Calculated properties

Compound & Case & Theory & Remark & Bader charge of the Al atom [e] & Total Bader charge of the ligands [e] & Outward displacement of the Al atom [Å] & Length of the Al atom's shortest bond to the surface [Å] & Number of the Al atom's remaining bonds to the surface \\
\hline
α-AlF3(01-12) at the hexacoordinated surface site & top Al atom (originally bonded to 6 F) carrying 3 C2H5 (the surface has 3 F fewer), periodic surface cell, 1.92 nm² in area & r2SCAN+rVV10 & a state may be metastable & 2.40 & -2.21 & 2.26 & 1.85 & 1 \\